| Compound | Case | Functional | Germanium-chlorine distance in the transition-state geometry, for the bond that forms [Å] | Germanium-hydrogen distance in the transition-state geometry, for the bond that forms [Å] | r(Cl-H) at the TS, bond broken [Å] | Ge-Ge interatomic distance at the saddle point, a bond the reaction breaks [Å] | Lower bound on the imaginary-mode wavenumber of the transition state [cm⁻¹] |
|---|---|---|---|---|---|---|---|
| (111) surface of germanium with one Br atop every top-layer Ge atom | etch step (*Ge)3GeBr + HCl(g) → (*Ge)2GeBrCl + *GeH (HCl breaking the Ge-Ge back bond), A = 1.25 nm² per surface cell | r2SCAN+rVV10 | 2.31 | 1.75 | 1.51 | 3.05 | 515 |